Simulation summary

formula, symmetry, case, method, result
Ag3Pt2, P2/m, "neutral Pt vacancy (V_Pt) (next to 10 Ag and 2 Pt), 40-atom cell, Ag-rich", PET-OMat-S (machine-learned potential), formation enthalpy 0.76 eV
Au3Pt, I4/mmm, "(100) surface plane, 4.1 Å film", HSE, E_vac − EF 5.47 eV
ZrNbTaAu2, Cmcm, -, r²SCAN, cell volume per atom 18.5 A^3/atom
Au8Ga2Sb, C2/m, "(110) surface plane, 3.7 Å film", BEEF-vdW, density of states N(E) averaged over approximately EF ± 0.2 eV 0.326 states/eV per atom